Simulation summary

With vdW-DF2, we obtain for La2AgZn4Ge3 [P-4m2, no. 115] a density of states within about 0.4 eV of the Fermi level of 0.332 states/eV per atom.

With DFT-PBEsol, we obtain for the (001) face of Pb2SO4F2 [C2/c, no. 15] (film thickness 16.4 Å) an ionization energy of 5.73 eV.

With DFT-PBEsol, we obtain for Sn_Ti (next to 2 C and 4 N) in TiHfCN [Pmm2, no. 25] (substitution level 1/8) a density of states within about 0.4 eV of the Fermi level of 0.286 states/eV per atom.

With DFT-HSE06, we obtain for the (100) face of HfPtNiZn [I-4m2, no. 119] (film thickness 5.9 Å) a theoretical band gap of 0.00 eV.

Calculations on the (001) face of BaCdO2 [Pnma, no. 62] (film thickness 17.9 Å) with r²SCAN-L yield an electron affinity of 3.72 eV.

Calculations on a (11-20) film of ZrAuGa (about 9 Å thick, with Zn for the outermost Au) with SOGGA yield a density of states within about 0.2 eV of the Fermi level of 0.802 states/eV per atom.

Calculations on the (110) face of In2AlP3 [Cmc2_1, no. 36] (film thickness 11.9 Å) with DFT-HSE06 yield a theoretical smallest direct gap of 2.375 eV.

Calculations on neutral V_Li in Li2WF6 [P-31m, no. 162] (relative to the pure elements, supercell of 27 atoms) with DFT-PBEsol yield a formation energy of 1.79 eV.

Calculations on Cd_Ge in PdNiGe [P4/nmm, no. 129] (substitution level 1/8) with DFT-PBEsol yield a lattice constant a of 3.583 Å, a lattice constant c of 6.324 Å, a mean distance from the doped site to its 9 nearest neighbours of 2.631 Å and a change in volume per atom of 1.821 %.

With r²SCAN+SOC, we obtain for Ag2GeSTe2 [Cmc21] (remark: doubtful: the gap is so narrow that the bands may be inverted) a hole mass (harmonic mean over directions) of 1.058 m_e.

Calculations on AuIn2Sn2Sb [R-3m] with PET-OMAD-S (machine-learned potential) yield a volume of 25.0 Å³/atom.

With DFT-PBEsol, we obtain for the (10-11) face of Ta2W [P-3m1, no. 164] (film thickness 9.2 Å) a density of states within about 0.2 eV of the Fermi level of 1.028 states/eV per atom.

With DFT-r2SCAN, we obtain for MoCo4Pt [F-43m] (remark: doubtful) a density of states within about 0.4 eV of the Fermi level of 1.085 states/eV per atom, a spin polarisation near the Fermi level of -50.58 % and a largest spin moment on one atom of 1.833 μB.

Calculations on Hf3TaS2Se6 [P2/m, no. 10] with DFT (LDA) yield a density of states within about 0.4 eV of the Fermi level of 0.309 states/eV per atom.

With DFT-HSE06, we obtain for As_Se (next to 1 Cu and 2 Sb) in BaCu2Sb2Se6 [P-1, no. 2] (substitution level 1/18) a theoretical widest gap near the Fermi level of 0.843 eV and a theoretical gap between filled and empty levels of 0.000 eV.

With DFT-HSE06, we obtain for the (10-10) face of WCo [R-3m, no. 166] (film thickness 3.9 Å) a work function of 4.33 eV.

Calculations on neutral V_Ge (next to 1 Ge and 3 Si) in SnGeSi4 [P3m1, no. 156] (relative to the pure elements, supercell of 36 atoms) with DFT-PBEsol yield a formation energy of 0.50 eV.

Calculations on neutral F_i in KCdBiCl6 [P312, no. 149] (relative to the pure elements, supercell of 27 atoms) with DFT-HSE06 yield a formation energy of -0.65 eV.

With DFT-HSE06, we obtain for LuScH2O2Se2 [Pm, no. 6] a density of 5.610 g/cm³, a mean distance to the nearest neighbour of 1.726 Å, a mean distance from Lu to its 3 nearest neighbours of 2.301 Å and a mean distance from Sc to its 3 nearest neighbours of 2.223 Å.

Calculations on Mg2ZrO4 [C2/m] with MACE-MPA-0 (machine-learned potential) yield a bulk modulus of 131 GPa.

Calculations on Ba2ZnO3 [C2/c, no. 15] with GAM (remark: doubtful: it includes the strain energy of another functional's geometry) yield a formation energy of -1.92 eV/atom.

Calculations on the (100) face of SrAg3Ga [I4mm, no. 107] (film thickness 4.7 Å) with DFT-HSE06 (remark: doubtful: it includes the strain energy of another functional's geometry) yield a surface energy of 0.68 J/m2.

Calculations on the (100) face of HfTi2N2 [Immm, no. 71] (film thickness 4.6 Å) with DFT-PBEsol yield a surface energy of 3.06 J/m2.

With vdW-DF2, we obtain for a neutral C vacancy (site 2 of 2) in Hf6ZrC3N4 [C2/m] (42-atom cell, from the pure elements) (remark: doubtful: it includes the strain energy of another functional's geometry) a formation energy of 1.75 eV.